Calculated properties

CdZn$_{3}$SeTe$_{3}$ (R3m), under 2 GPa | DFT-r2SCAN | relative change in volume ΔV/V$_{0}$: -3.595 %
HgZnTe2 (I-42d), at 4.5 GPa | DFT-HSE06 | relative change in volume ΔV/V$_{0}$: -8.058 %
zircon-type LuPO4 (I41/amd), at 16 GPa | DFT-r2SCAN | relative change in volume ΔV/V$_{0}$: -7.764 %
NaO (P6$_{3}$/mmc), under 1.5 GPa | DFT-r2SCAN | relative change in volume ΔV/V$_{0}$: -2.776 %
Be$_{2}$Zn$_{3}$SSe$_{4}$ (R3m), under 2 GPa | DFT-r2SCAN | relative change in volume ΔV/V$_{0}$: -2.574 %
TlF (P4/nmm), under 0.5 GPa | r2SCAN+rVV10 | relative change in volume ΔV/V$_{0}$: -1.892 %
HfSe$_{2}$ (R-3m), under 0.5 GPa | r2SCAN+D3(BJ) | relative change in volume ΔV/V$_{0}$: -1.645 %
In$_{5}$N$_{4}$P (R3m), under 10 GPa | DFT-r2SCAN | relative change in volume ΔV/V$_{0}$: -7.064 %
TaMo$_{3}$Se$_{7}$Te (P3m1), under 4.5 GPa | r2SCAN+D3(BJ) | relative change in volume ΔV/V$_{0}$: -7.340 %
Rb$_{2}$KAu$_{3}$Bi$_{2}$ (R-3m), under 1 GPa | DFT-PBEsol | relative change in volume ΔV/V$_{0}$: -4.489 %
Cs$_{2}$TeCl$_{4}$I$_{2}$ (I4/mmm), under 4.5 GPa | DFT-r2SCAN | relative change in volume ΔV/V$_{0}$: -18.19 %
Mg$_{2}$ZnO$_{3}$ (I4/mmm), under 8 GPa | DFT-r2SCAN | relative change in volume ΔV/V$_{0}$: -4.019 %